Computed values

Within DFT (r2SCAN), Li3MgPb4 [Im-3m] is found to have a phonon-limited resistivity at 300 K along the best direction in r2SCAN of 16.60 μΩ cm, a ratio of the highest to the lowest resistivity by direction in r2SCAN of 1, a phonon-limited resistivity at 77 K by Ziman's formula in r2SCAN of 3.91 μΩ cm, a rise of the phonon-limited resistivity with temperature at 300 K in r2SCAN of 0.339 % per K, a Drude lifetime of the electrons at 300 K in r2SCAN of 3.8 fs and a plasma energy in r2SCAN of 8.79 eV.
Within HSE06+D3, Zn3In2Te6 [R3] is found to have a calculated least direct gap of 1.57 eV, a density of 5.93 g/cm³ and an energy above competing phases of 20 meV/atom.
Within DFT-PBE, BaHfN2 [P4/nmm] is found to have a holes' distance to the next band at their edge of 0.00 eV.
PbZn2S2 [P3m1] (wavelength: 555, thickness: 200) was studied in PBEsol, from the optical spectrum, where its plasma energy of the free electrons equals 2.50 eV.